## a Si dangling bond (backed by two Si and one O) near the interface of La-doped HfO2/SiO2 on Si(001), 0.5 Å into the Si from interface 1, the upper (001) face of Si against SiO2, total charge 0, reaction: Si-H → bare Si + H in a nearby bond
RPBE results
remark: one path at one site in one model; the same calculation in HSE06 missed its lab check
forward reaction barrier: 2.71 eV
Ea,rev: 0.57 eV
energy of the final state relative to the initial state: 2.15 eV

## α-Al2O3, interstitial Ir atom (Ir_i), charge +2, spin 1/2, about Ci symmetry
DD-PBE0 on HSE06 geometries results
total spin population on the Al atoms: -0.01 electrons
total spin population on the Ir atoms: 0.68 electrons
total spin population on the O atoms: 0.33 electrons

## N adatom on Si-terminated NbSi2(10-12) at an Si precoverage of 3.9 nm⁻², 1.53 nm² cell
r2SCAN+rVV10//rev-vdW-DF2 results
remark: the same calculation in rev-vdW-DF2 missed its lab check on clean surfaces; the surface itself rearranges; the search may have missed a lower arrangement of the layer
energy of formation from NH3(g) and H2(g): 0.00 eV
ΔE_ads relative to the clean surface (positive = weaker adsorption): 0.28 eV

## Ta2AlC in P63/mmc, Mg migration by the vacancy mechanism, on Al's site, paired with a vacancy of Al
optB86b-vdW on r2SCAN geometries results
remark: the same calculation in r2SCAN missed its lab check
activation energy for diffusion with a frozen-in vacancy concentration: 0.87 eV

## an O vacancy near the interface of SiO2 on relaxed Si0.25Ge0.75(001), 1.6 Å into the amorphous SiO2 from interface 2, at a site bonded to 2 Si, Fermi level at the VBM of Si0.25Ge0.75, against O2 molecules
r²SCAN results
remark: one site in one model; not checked against measurements
formation energy (q = +2): 8.31 eV
formation energy (q = +1): 7.95 eV
formation energy (q = 0): 5.34 eV

## low-density a-InGaZnO4 (ρ = 4.75 g/cm³), Zn atom (neighbours O at 1.90, 2.03 and 2.20 Å; H at 1.68 Å; nearest metal Zn at 2.68 Å; 1.68 Å from the defect) at an O vacancy holding one H (charge 0; as H on metal; the missing O was bonded to 2 In and 1 Zn; nearest metals In at 2.1 Å, Zn at 2.2 Å, In at 2.4 Å, Ga at 3.1 Å and Ga at 3.8 Å)
r²SCAN results
remark: not checked against measurements; a learned potential made the glass; it may ionize in a larger cell; the isotropic part lacks core polarization; this form is never the stable one in HSE06
isotropic HFCC of ⁶⁷Zn: 26.9 MHz
principal ⁶⁷Zn hyperfine coupling constant of smallest magnitude: 25.0 MHz
principal ⁶⁷Zn hyperfine coupling constant of intermediate magnitude: 26.2 MHz
⁶⁷Zn hyperfine tensor eigenvalue of greatest magnitude: 29.5 MHz

## substitutional Pd at a site 1.2 Å below the Rh(110) surface
r2SCAN+rVV10 on rescaled rev-vdW-DF2 geometries results
remark: the same calculation in rev-vdW-DF2 missed its lab check on pure metals
E_sub (Pd replacing Rh, solid Pd and Rh as references): 0.21 eV
energy of segregation from the corresponding site 5.2 Å deep to this site (negative if favorable): -0.09 eV

## monoclinic ZrO2, Ta at the Zr position paired with Sc at the Zr position (Ta_Zr–Sc_Zr), in its lowest form at each charge
HSEsol results
remark: the supercell may bias an open shell's anisotropy; not checked against measurements
rate of change of the formation energy with equibiaxial tensile strain in (001), charge -1, Fermi level at the top of the valence band: 34 meV/%
formation energy strain slope, uniaxial tension ∥ [100], q = -1, EF − E_VBM = 0: -42 meV/%

## aqueous speciation reaction [CrO2(OH)2] + C4H6O6 = [CrO2(C4H5O6)(OH)] + H2O, ligand, in any protonation state: L-tartrate
LC-ωPBE-D3(BJ)/SMD//B3LYP-D4 with no outer waters results
remark: not checked against measurements, and ωB97M-V/SMD's mean absolute error on binding constants is 9.3 log units
logarithmic equilibrium constant log K at 25 °C: -1.4

## the Σ11 (332)[1-10] symmetric tilt grain boundary in rock-salt HfN
PBEsol+SOC + Landauer transport results
remark: the same calculation in r2SCAN missed its lab check on pure metals' clean boundaries; may depend on the cell's size
resistance-area product: 1.73 fΩ m²
average electron reflection coefficient: 66.8 %
area-normalized Landauer conductance: 0.3860 ×10¹⁵ S/m²

## bixbyite In2O3 in Ia-3, No. 206, O self-interstitial paired with Zr at the In position (O_i–Zr_In), in its lowest form at each charge
HSE results
remark: not checked against measurements
ΔE^f (q = -1, EF = Ev, hydrostatic, ΔV/V0 = -1.5%): 116 meV
ΔE^f (q = -1, EF = Ev, hydrostatic, ΔV/V0 = +1.5%): -114 meV
change in defect formation energy at -2% biaxial strain in the (001) plane, most favorable orientation, charge state -1, Fermi level at the VBM: 144 meV
change in defect formation energy at +2% biaxial strain in the (001) plane, most favorable orientation, charge state -1, Fermi level at the VBM: -175 meV
ΔE_form (-1% strain, uniaxial stress ∥ [110], q = -1, EF at VBM, most stable orientation): -6 meV
ΔE_form (+1% strain, uniaxial stress ∥ [110], q = -1, EF at VBM, most stable orientation): -56 meV

## SiF3 adsorbate on Si-terminated TaSi2(10-12) bearing 3.9 Cl atoms nm⁻², 1.53 nm² cell
rev-vdW-DF2 results
net charge of the adsorbed species by Bader analysis: -0.35 e
adsorbate-induced work function change: 0.22 eV
highest-frequency harmonic mode of the adsorbate: 887 cm⁻¹

## fluorinated monoclinic HfO2(001), with 7.6 bridging F per nm², C atom (bonded to H, 2 C and Ru, and to Hf of the surface) of intact adsorbed Ru(EtCp)2, coverage 0.95 per nm²
HSE06 ΔSCF on r2SCAN+rVV10 geometries results
remark: its lab check passed, but had no case like this; one of several forms of this termination; the surface is metastable, as it has a lower form
C 1s BE (vs. E_vac of the adsorbate-free surface, one-point calibration to experiment): 289.86 eV

## gas-phase dissociative ionization e⁻ + HfCl3(SMe) → HfCl3 + SMe⁺ (rearranged) + 2 e⁻
B2GP-PLYP-D3(BJ)//ωB97X-D3(BJ) results
remark: not checked against measurements
Eth (thermochemical, 0 K): 11.87 eV

## BPSG with an atomic ratio B:P:Si = 3:2:14 (modeled as Si28B6P4O75), reaction P=O + H2 → P(H)-OH of one molecule with one P=O bond, at one 1.46 Å bond picked for a low transition state, with the attacked P bonded to O at 1.46, O at 1.55, O at 1.57 and O at 1.57 Å, and the double bond's O to 1 P, at the transition state
r2SCAN+rVV10 results
remark: the glass is a bond-switching model; the highest of 2 saddles; a higher saddle may lie on the way
net Bader charge of the phosphorus atom under attack: 3.59 e
QTAIM charge of the double-bond oxygen atom: -1.42 e
Bader charge of the molecule-derived attacking H: -0.50 e
atoms-in-molecules (AIM) net charge of the transferred hydrogen: 0.67 e

## clean AlSb(110) surface, reaction P2(g) → P2* (adsorption of a growth species), 1.61 nm² cell
rev-vdW-DF2//r2SCAN+rVV10 results
remark: not checked against measurements; includes a rearrangement of the surface
Ead (< 0 for a bound adsorbate): -1.27 eV

## a-InGaZnO (In:Ga:Zn = 2:3:1), O atom (bonded to 1 In and 2 Ga; 3.48 Å from the defect) at interstitial H (charge -1; as a hydroxyl; nearest metals Ga at 2.3 Å, Zn at 2.5 Å, In at 2.6 Å, Ga at 3.1 Å and In at 3.1 Å)
LAK on r2SCAN geometries results
remark: such values missed their lab check; a learned potential made the glass; metals trap two of the electrons, and in HSE06 such forms are almost never as stable as charge +1; includes a lasting rearrangement of the glass
¹⁷O quadrupole coupling constant (C_Q): 4.74 MHz

## the reaction Al(N(CH3)2)3* → Al(N(CH3)2)2* + N(CH3)2* on Al-terminated Ni2Al3(10-11)
harmonic transition-state theory on RPBE//rev-vdW-DF2 results
log10 of the forward rate constant in s⁻¹ at 200 °C: 3.9
log10 of the forward rate constant in s⁻¹ at 300 °C: 5.5
log10 of the forward rate constant in s⁻¹ at 400 °C: 6.7
lg(k_rev/s⁻¹) at 300 °C, site-normalised, unit coverages: 4.8
base-10 logarithm of the reactive sticking coefficient at 300 °C: -0.6

## aqueous cleavage of the Si-O bond of Si(OH)-O at a corner of the cube Si8O12, whose other corners bear H (a cluster model of SiO2) by acid hydrolysis with H3O⁺, 3 further explicit waters, etchant at 1 mol/L, associative path
LC-ωPBE-D3(BJ)/SMD//B3LYP-D4 results
remark: this method missed its lab check; in ωB97M-V/SMD it lies below a neighboring minimum, so is no barrier from that side; probably too high, as the hydronium must stay beside the bond
G(TS2, 2 H transfers) − G(separated reactants) at 25 °C: 93.3 kJ mol⁻¹

## bare cubic TaN(100), distorted, surface Ta atom (bonded to 5 N, and to Co of the adsorbate; 0.6 Å below the adsorbate-free surface's top heavy atom; one of 2 alike) beside intact adsorbed CoCp2, coverage 0.65 per nm²
PBEsol ΔSCF on r2SCAN+rVV10 geometries results
remark: its lab check passed, but had no case like this; the thin slab distorts; the surface is metastable, as it has a lower form; partly dissociated, with a bond stretched by over 18%; the slab is probably too thin, so it may be 0.4 eV off; its calibration, in a metal, may not carry over
binding energy of the Ta 4f7/2 photoemission line (zero at the Fermi level, calibrated using one measured line): 23.67 eV

## (101)-oriented alpha-cristobalite SiO2 with 4.9 Q3 Si-OH surface sites per nm², band of the Si-O stretch of OH bonded to Si (the higher in wavenumber of 2 such; one mode per cell) at the reacting site after the step O-SiMe3* + SiH(NMe2)3 → O-SiH(NMe2)2* + SiMe3(NMe2) (earlier: SiMe3(NMe2) binds at O-H and loses NMe2 as HNMe2), 1.6 nm² cell
GGA-PBEsol results
remark: such values missed their lab check in r2SCAN+rVV10; the product may have lower forms
harmonic frequency: 968 cm⁻¹

## an extra Co atom in amorphous SiOₓ with x = 1.75, charge +3, mean over cells' lowest sites
r²SCAN results
remark: the glass is a bond-switching model; charge or spin leaves the guest in some cells
net magnetic moment (spin): 3 Bohr magnetons

## bare WC(0001), ending in W, ordered monolayer of the phosphonic acid C12H27O3P (R-PO(OH)2 → RPO3H* + ½ H2, R = dodecyl), 3.9 molecules per nm², 2 per cell
BEEF-vdW on rev-vdW-DF2 geometries results
remark: this kind of calculation missed its lab check; such changes were mostly too negative
work function shift relative to the uncoated surface: -2.64 eV

## Ni(cyclo[CCHCHCHCH])(CH2CHCH2) adsorbed on Ni/Si-terminated NiSi(010) (axes b < a < c)
rev-vdW-DF2 results
remark: an adsorbate's ring lies on the surface, and has nearly left its metal
smallest bond length between Ni of the adsorbate and Si of the surface: 2.26 Å
shortest Ni(adsorbate)–Ni(surface) bond length: 2.56 Å
smallest bond length between C of the adsorbate and Si of the surface: 1.93 Å
smallest bond length between C of the adsorbate and Ni of the surface: 2.18 Å
longest Ni-C bond length in the adsorbate: 2.05 Å
d_max(C-C) within the adsorbate: 1.50 Å